Simulation summary

According to PET-OMat-S (machine-learned potential), CuAu-ordered GaAlN2 (P-4m2) has an energy difference ΔE with respect to the Pmn21 phase of 9.24 meV/atom.